Computed values

hybrid DFT (HSE06) run on GaN (gallium nitride), B_Ga-V_N complex, total spin moment of 1 μB in the +2 charge state and 0 μB in the +1 charge state, with a metastable structure in the +1 charge state (remark: one charge is never the lowest (negative U); such energies were too low in their lab check) finished: vertical emission energy if radiative (electron capture at charge +2) = 1.49 eV, vertical photoionization energy (hole release from charge +2) = 1.72 eV
HISS run on monoclinic zirconia, Ir_Zr defect, M_tot = 1 μ_B at q = -2, M_tot = 0 μ_B at q = -3 (remark: one charge is never the lowest (negative U); the host also self-traps holes; such values missed their lab check) finished: vertical emission energy if radiative (hole capture at charge -3) = 3.80 eV, vertical photoionization energy (hole release from charge -2) = 5.86 eV
hybrid DFT (HSE06) run on 2H-molybdenum disulfide, H_i defect, M_tot = 0 μ_B at q = +1, M_tot = 1 μ_B at q = 0 (remark: such energies were too low in their lab check) finished: vertical emission energy if radiative (electron capture at charge +1) = 0.10 eV, vertical photoionization energy (electron release from charge 0) = 1.15 eV, vertical emission energy if radiative (hole capture at charge 0) = 0.18 eV, vertical photoionization energy (hole release from charge +1) = 1.24 eV
HISS run on wurtzite AlN (space group P63mc), Fe on Al's site, net spin 4 μB at charge +1 and 5 μB at charge 0 (remark: such values missed their lab check) finished: vertical emission energy if radiative (electron capture at charge +1) = 5.40 eV, vertical photoionization energy (hole release from charge +1) = 1.22 eV
hybrid DFT (HSE06) run on tetragonal HfSiO4 (hafnium silicate) (space group #141), Ni_Hf defect, M_tot = 3 μ_B at q = -1, M_tot = 2 μ_B at q = -2 (remark: such energies were too low in their lab check) finished: vertical emission energy if radiative (electron capture at charge -1) = 4.57 eV, vertical photoionization energy (electron release from charge -2) = 6.47 eV, vertical emission energy if radiative (hole capture at charge -2) = 0.77 eV, vertical photoionization energy (hole release from charge -1) = 2.68 eV
DD-r2SCAN run on alpha-alumina, Li_Al defect, M_tot = 2 μ_B at q = +2, M_tot = 1 μ_B at q = +1 (remark: such values missed their lab check) finished: vertical emission energy if radiative (electron capture at charge +2) = 7.12 eV, vertical photoionization energy (hole release from charge +2) = 3.03 eV
HISS run on sinoite (disilicon dinitride oxide), B_Si defect, M_tot = 1 μ_B at q = 0, M_tot = 0 μ_B at q = -1 (remark: such values missed their lab check) finished: vertical emission energy if radiative (electron capture at charge 0) = 4.61 eV, vertical photoionization energy (electron release from charge -1) = 6.96 eV, vertical emission energy if radiative (hole capture at charge -1) = 0.47 eV, vertical photoionization energy (hole release from charge 0) = 2.82 eV
hybrid DFT (HSE06) run on alpha-quartz germanium dioxide (space group #152), V_O defect, total spin moment of 1 μB in the +1 charge state and 0 μB in the 0 charge state, with a metastable structure in the 0 charge state (remark: one charge is never the lowest (negative U); such energies were too low in their lab check) finished: vertical emission energy if radiative (electron capture at charge +1) = 0.61 eV, vertical photoionization energy (electron release from charge 0) = 3.27 eV, vertical emission energy if radiative (hole capture at charge 0) = 2.32 eV, vertical photoionization energy (hole release from charge +1) = 4.97 eV
DD-r2SCAN run on HfZrO4 (space group Pc), Sc on Hf's site next to a vacancy of O, on the O site with 2 Hf + 1 Zr neighbours at a mean 2.11 Å, net spin 1 μB at charge +2 and 0 μB at charge +1 (remark: such values missed their lab check) finished: vertical emission energy if radiative (electron capture at charge +2) = 4.11 eV
HISS run on rutile (titanium dioxide), Pd_Ti defect, M_tot = 0 μ_B at q = 0, M_tot = 1 μ_B at q = -1 (remark: depends on the cell's size; such values missed their lab check) finished: vertical emission energy if radiative (electron capture at charge 0) = 0.82 eV, vertical photoionization energy (electron release from charge -1) = 3.10 eV
hybrid DFT (HSE06) run on monoclinic hafnium oxide, Sn_Hf-Ta_Hf complex, total spin moment of 0 μB in the +1 charge state and 1 μB in the 0 charge state, with a metastable structure in the 0 charge state (remark: one charge is never the lowest (negative U); such energies were too low in their lab check) finished: vertical emission energy if radiative (electron capture at charge +1) = 0.30 eV, vertical photoionization energy (electron release from charge 0) = 1.98 eV
hybrid DFT (HSE06) run on hexagonal lanthanum oxide, Sb_La defect, M_tot = 1 μ_B at q = +1, M_tot = 0 μ_B at q = 0 (remark: one charge is never the lowest (negative U); the host also self-traps holes; such energies were too low in their lab check) finished: vertical emission energy if radiative (hole capture at charge 0) = 0.69 eV, vertical photoionization energy (hole release from charge +1) = 3.06 eV
hybrid DFT (HSE06) run on cubic C (carbon) (space group #227), Na_C defect, M_tot = 2 μ_B at q = -1, M_tot = 1 μ_B at q = -2 (remark: the spin is unsure; such energies were too low in their lab check) finished: vertical emission energy if radiative (electron capture at charge -1) = 1.14 eV, vertical photoionization energy (electron release from charge -2) = 1.33 eV, vertical emission energy if radiative (hole capture at charge -2) = 3.96 eV, vertical photoionization energy (hole release from charge -1) = 4.16 eV
hybrid DFT (HSE06) run on beta-gallium oxide, S_O-V_O complex, 3-fold Ga-coordinated O site (mean distance 1.91 Å) and 3-fold Ga-coordinated O site (mean distance 1.91 Å), total magnetic moment 0 μB for q = +2 and 1 μB for q = +1, metastable configuration for q = +2 (remark: one charge is never the lowest (negative U); the host also self-traps holes; such energies were too low in their lab check) finished: vertical emission energy if radiative (hole capture at charge +1) = 1.82 eV
DFT (r2SCAN) run on low quartz (silica), V_O-V_O complex, total spin moment of 1 μB in the +1 charge state and 0 μB in the 0 charge state, with a metastable structure in the +1 charge state (remark: one charge is never the lowest (negative U); such energies were too low in their lab check) finished: vertical emission energy if radiative (electron capture at charge +1) = 3.60 eV, vertical photoionization energy (hole release from charge +1) = 3.01 eV
DFT (r2SCAN) run on 4H-silicon carbide, Sc_Si-Sc_Si complex, Si_k–Si_k site pair, M(q = -1) = 1 μ_B, M(q = -2) = 0 μ_B (remark: the pair isn't bound at some charges; such energies were too low in their lab check) finished: vertical emission energy if radiative (electron capture at charge -1) = 1.67 eV, vertical photoionization energy (electron release from charge -2) = 2.11 eV, vertical emission energy if radiative (hole capture at charge -2) = 0.50 eV, vertical photoionization energy (hole release from charge -1) = 0.93 eV